Simulation summary

AtClH₈N₂ in #216, at 3 GPa / r²SCAN+D3(BJ) / volume: 10.6 Å³ per atom
AsMg₄P₂Rb in #123 / PET-OMat-S+D3(BJ) (machine-learned potential) / volume: 23.9 Å³ per atom
Ti2SnS5Te in P1 / LDA / volume: 20.8 Å³ per atom
GaSnSrZn₂ in #44 / r2SCAN / volume: 22.0 Å³ per atom
HfNi2P2 in I4/mmm / BEEF-vdW / volume: 13.0 Å³ per atom
AlLa₂Ni₂ in #71 / HISS / volume: 21.0 Å³ per atom
MgGeP2 in I-42d / r2SCAN / volume: 22.0 Å³ per atom
AsGa₂N in #156 / SOGGA11 / volume: 16.6 Å³ per atom
AlLiTe₂ in #140 / PET-MAD-S 1.6 (machine-learned potential) / volume: 27.4 Å³ per atom
Mg2VI6 in P-31m / rev-vdW-DF2 / volume: 33.2 Å³ per atom
Cu₄InLa in #216 / r2SCAN / volume: 16.6 Å³ per atom
NiAs-type ScTe in #194 / PET-MAD-S 1.6 (machine-learned potential) / volume: 25.8 Å³ per atom
AgCsTe in #187 / r²SCAN+SOC / volume: 37.8 Å³ per atom
AgCdInSe3 in Cm / PBEsol / volume: 27.6 Å³ per atom
HfTa3CN3 in Amm2 / SevenNet-l3i5 (machine-learned potential) / volume: 11.2 Å³ per atom
Al₂As₂In₂PSb in #6 / r²SCAN+SOC / volume: 26.3 Å³ per atom
SbScSe₃ in #11, uniaxially strained by -1% along [100] / PET-OMAD-S+D3(BJ) (machine-learned potential) / volume: 24.0 Å³ per atom
O₄PtSr₂ in #65 / PBEsol / volume: 16.5 Å³ per atom
TiSnS4 in P-3m1 / MACE-MPA-0+D3(BJ) (machine-learned potential) / volume: 20.3 Å³ per atom
CuLa₂Pt in #38 / MACE-MPA-0 (machine-learned potential) / volume: 25.5 Å³ per atom
CuHfIrSn in #119 / PBEsol / volume: 16.4 Å³ per atom
Ag₂As₂CaLa in #164 / r2SCAN / volume: 23.2 Å³ per atom
MoTaW₂ in #71 / LDA / volume: 15.6 Å³ per atom
Al₃Au₂ in #164 / PBEsol / volume: 17.6 Å³ per atom
K₂NiO₂Se₂Sr₂ in #139 / PBEsol / volume: 20.2 Å³ per atom
B₅In₂Sb₇ in #160 / r2SCAN / volume: 22.1 Å³ per atom
CdN₂Si in #119 / rev-vdW-DF2 / volume: 19.4 Å³ per atom
Ag3BiTe4 in C2/m / PBEsol / volume: 26.4 Å³ per atom
InAlPSb in R3m, -1.2% uniaxial strain along [1-100] / MACE-MPA-0 (machine-learned potential) / volume: 27.6 Å³ per atom
AuV in #51 / HSE06 / volume: 15.0 Å³ per atom
Hf₂N₂S in #71 / PET-MAD-S 1.6 (machine-learned potential) / volume: 16.6 Å³ per atom
SSc₄Se₅ in #6 / vdW-DF2 / volume: 26.0 Å³ per atom